| crystal | system | method | remark | result |
|---|---|---|---|---|
| amorphous InGaZnO4 | O atom (bonded to 2 In and 1 Ga; to 2 In, 1 Ga and 1 Zn without the defect; 3.15 Å from the defect) at an O vacancy (charge 0; the missing O was bonded to 2 Ga and 1 Zn; nearest metals Ga at 1.4 Å, Ga at 1.5 Å, Zn at 2.8 Å, In at 2.9 Å and In at 3.4 Å) | r2SCAN | not checked against measurements; a learned potential made the glass; includes a lasting rearrangement of the glass; with the core hole its sign may differ | initial-state O 1s binding-energy shift (relative to its element's mean in the defect-free film) -0.01 eV; initial-state O 1s binding-energy shift (relative to the same atom without the defect) -0.55 eV |
| amorphous mixed oxide of indium, gallium and zinc in the atomic proportions 1:3:6 | O atom (bonded to 1 In, 1 Ga and 1 Zn; 2.72 Å from the defect) at an O vacancy holding two H (charge 0; as two H on metals; the missing O was bonded to 1 In, 1 Ga and 1 Zn; nearest metals Ga at 2.2 Å, Zn at 2.2 Å, In at 2.3 Å, Zn at 3.3 Å and Zn at 3.5 Å) | r2SCAN | not checked against measurements; a learned potential made the glass; with the core hole its sign may differ | initial-state O 1s binding-energy shift (relative to its element's mean in the defect-free film) -0.69 eV; initial-state O 1s binding-energy shift (relative to the same atom without the defect) -0.02 eV |
| amorphous In-Zn oxide (In:Zn = 1:5) | O atom (neighbours Zn at 1.89 Å (which has 4 O), Zn at 1.92 Å (4 O), Zn at 1.96 Å (4 O), Zn at 2.04 Å (5 O); 3.36 Å from the defect) at an O vacancy (charge +2; the missing O was bonded to 4 Zn; nearest metals Zn at 1.7 Å, Zn at 2.1 Å, Zn at 2.9 Å, Zn at 2.9 Å and Zn at 3.0 Å) | r2SCAN | not checked against measurements; a learned potential made the glass; without the cell's charged background, about 0.2 eV higher per unit of positive charge; with the core hole its sign may differ | initial-state O 1s binding-energy shift (relative to its element's mean in the defect-free film) -0.49 eV; initial-state O 1s binding-energy shift (relative to the same atom without the defect) -0.59 eV |
| amorphous mixed oxide of indium, gallium and zinc in the atomic proportions 10:1:1 | O vacancy holding one H (charge +1) | r2SCAN | not checked against measurements; a learned potential made the glass; without the cell's charged background, about 0.2 eV higher per unit of positive charge; with the core hole its sign may differ | initial-state O 1s binding-energy shift (averaged over the O within 4 Å of the defect, relative to the same atoms without it, mean over 12 sites) 0.12 eV; initial-state O 1s binding-energy shift (averaged over the O within 4 Å of the defect, relative to the same atoms without it, lowest of 12 sites) -0.03 eV; initial-state O 1s binding-energy shift (averaged over the O within 4 Å of the defect, relative to the same atoms without it, highest of 12 sites) 0.19 eV |
| amorphous mixed oxide of indium, gallium and zinc in the atomic proportions 1:2:1 | O atom (bonded to 1 In, 1 Ga and 2 Zn; 3.95 Å from the defect) at an O vacancy holding one H (charge -1; as H on metal; the missing O was bonded to 1 In, 1 Ga and 1 Zn; nearest metals Ga at 1.7 Å, In at 2.1 Å, Zn at 2.5 Å, Ga at 2.9 Å and Ga at 3.1 Å) | r2SCAN | not checked against measurements; a learned potential made the glass; it may ionize in a larger cell; metals trap two of the electrons, and in HSE06 such forms are almost never as stable as charge +1; without the cell's charged background, about 0.2 eV higher per unit of positive charge; with the core hole its sign may differ | initial-state O 1s binding-energy shift (relative to its element's mean in the defect-free film) -0.49 eV; initial-state O 1s binding-energy shift (relative to the same atom without the defect) 0.00 eV |
| amorphous Ga-Zn mixed oxide with a molar Ga-to-Zn ratio of 1:1 | O atom (bonded to 2 Ga and 1 Zn; 3.36 Å from the defect) at interstitial H (charge -1; as H on metal; nearest metals Zn at 1.6 Å, Ga at 2.6 Å, Zn at 2.6 Å, Zn at 3.0 Å and Ga at 3.1 Å) | r2SCAN | not checked against measurements; a learned potential made the glass; usually not the lowest form at this charge; without the cell's charged background, about 0.2 eV higher per unit of positive charge; with the core hole its sign may differ | initial-state O 1s binding-energy shift (relative to its element's mean in the defect-free film) 0.22 eV; initial-state O 1s binding-energy shift (relative to the same atom without the defect) -0.17 eV |
| amorphous In-Ga-Zn oxide (In:Ga:Zn = 5:1:6) | O atom (bonded to 1 Ga and 2 Zn; 3.41 Å from the defect) at an O vacancy holding one H (charge -1; as H on metal; the missing O was bonded to 4 In; nearest metals In at 1.7 Å, In at 2.2 Å, In at 2.3 Å, In at 2.6 Å and In at 3.7 Å) | r2SCAN | not checked against measurements; a learned potential made the glass; it may ionize in a larger cell; metals trap two of the electrons, and in HSE06 such forms are almost never as stable as charge +1; without the cell's charged background, about 0.2 eV higher per unit of positive charge; with the core hole its sign may differ | initial-state O 1s binding-energy shift (relative to its element's mean in the defect-free film) -0.12 eV; initial-state O 1s binding-energy shift (relative to the same atom without the defect) -0.03 eV |
| amorphous mixed oxide of indium, gallium and zinc in the atomic proportions 4:1:1 | O atom (bonded to 4 In; to 3 In and 1 Zn without the defect; 2.50 Å from the defect) at interstitial H (charge -1; as H on metal; nearest metals Zn at 1.7 Å, In at 2.3 Å, In at 2.4 Å, In at 2.5 Å and In at 3.0 Å) | r2SCAN | not checked against measurements; a learned potential made the glass; usually not the lowest form at this charge; includes a lasting rearrangement of the glass; without the cell's charged background, about 0.2 eV higher per unit of positive charge; with the core hole its sign may differ | initial-state O 1s binding-energy shift (relative to its element's mean in the defect-free film) 0.51 eV; initial-state O 1s binding-energy shift (relative to the same atom without the defect) 0.57 eV |